ScFe2F9 (P-3m1), (10-10) slab, terminated by half a plane of F, with FeF, 2 F and ScF beneath | r2SCAN+U | calculated surface gap 3.84 eV